First-principles data

monoclinic titanium(IV) oxide (TiO2) (C2/m) / r²SCAN (remark: doubtful: two programs disagree under PBEsol) / formation energy -3.28 eV per atom [experimental value: TiO2 (phase not stated): formation enthalpy = -944.7 kJ/mol (298 K)]
AgCuZn2 (Pmm2) / PET-OMAD-S (machine-learned potential) / bulk modulus 119 GPa